{"compound": "magnesium beryllium oxide (MgBe7O8)", "space_group": "P3m1", "method": "r²SCAN", "atomic volume [A^3/atom]": 7.4}
{"compound": "pyrochlore yttrium hafnate", "space_group": "Fd-3m", "method": "r²SCAN", "atomic volume [A^3/atom]": 13.0}